Calculated properties

Task: estimate the hybrid DFT (HSE06) result for an O vacancy with added H near the interface of amorphous Al2O3 on bixbyite In2O3(001) (1.9 Å into the amorphous Al2O3 from interface 1) (remark: one site in one model).
Answer: net spin moment (charge state +1) 0.00 μB, length of the H atom's shortest bond, to Al (charge state +1) 1.644 Å and intrinsic atomic orbital (IAO) charge of the H atom (charge state +1) -0.25 e

Q: What does hybrid DFT (HSE06) give for an O vacancy near the interface of amorphous Al2O3 on amorphous InGaZn4O7 (1.4 Å into the amorphous InGaZn4O7 from interface 2, at a site bonded to 2 In + 2 Zn) (remark: one site in one model)?
A: The net spin moment (charge state +1) is 1 μB, the shortest distance across the vacancy, Zn-Zn (charge state +1) is 3.06 Å and the largest Hirshfeld spin of one atom, on Zn (charge state +1) is 0.26 μB.

Task: estimate the hybrid DFT (HSE06) result for oxygen vacancy near the HfO$_{2}$/Si(001) interface (2.7 Å inside amorphous HfO$_{2}$ from interface 1 between HfO$_{2}$ and the upper (001) surface of Si, 3-fold Hf-coordinated site) (remark: one site in one model).
Answer: net spin moment (charge state +1) 1 μB, shortest distance across the vacancy, Hf-Hf (charge state +1) 3.64 Å and largest Hirshfeld spin of one atom, on Hf (charge state +1) 0.37 μB

Task: estimate the hybrid DFT (HSE06) result for V_O–2H complex near the interface of a-Al$_{2}$O$_{3}$ on a-In$_{3}$GaZn$_{2}$O$_{8}$ (6.7 Å deep in a-In$_{3}$GaZn$_{2}$O$_{8}$, measured from interface 2) (remark: one site in one model; the passivant doesn't stay bonded at the defect).
Answer: net spin moment (charge state +2) 0.00 μB

Q: What does hybrid DFT (HSE06) give for nitrogen vacancy near the Si$_{3}$N$_{4}$/Si(111) interface (distance to interface 2 = 3.6 Å, in a-Si$_{3}$N$_{4}$, Si coordination number 3) (remark: one site in one model)?
A: The net spin moment (charge state +3) is 0.00 μB and the shortest distance across the vacancy, Si-Si (charge state +3) is 2.96 Å.

Q: What does hybrid DFT (HSE06) give for an O vacancy with added H near the interface of amorphous Al2O3 on β-Ga2O3(-201) (1.1 Å deep in a-Al$_{2}$O$_{3}$, measured from interface 1) (remark: one site in one model)?
A: The net spin moment (charge state +1) is 0.00 μB, the length of the H atom's shortest bond, to Al (charge state +1) is 1.753 Å and the intrinsic atomic orbital (IAO) charge of the H atom (charge state +1) is -0.25 e.

Task: estimate the HSE06+D3(BJ) result for a near-interface O dangling bond bonded to two Al for a-Al$_{2}$O$_{3}$ on 1L-MoS$_{2}$ (1.7 Å deep in a-Al$_{2}$O$_{3}$, measured from interface 1) (remark: one site in one model).
Answer: net spin moment (charge state 0) 1 μB, length of the O atom's shortest bond, to Al (charge state 0) 1.83 Å, intrinsic atomic orbital (IAO) charge of the O atom (charge state 0) -0.46 e and largest Hirshfeld spin of one atom, on O (charge state 0) 0.82 μB

Q: What does hybrid DFT (HSE06) give for oxygen-vacancy–nitrogen complex near the interface of an amorphous HfO$_{2}$ film on amorphous In$_{3}$GaZn$_{2}$O$_{8}$ (0.1 Å deep in a-HfO$_{2}$, measured from interface 1) (remark: one site in one model)?
A: The net spin moment (charge state 0) is 1 μB, the length of the N atom's shortest bond, to Zn (charge state 0) is 1.933 Å, the intrinsic atomic orbital (IAO) charge of the N atom (charge state 0) is -0.87 e and the largest Hirshfeld spin of one atom, on N (charge state 0) is 0.71 μB.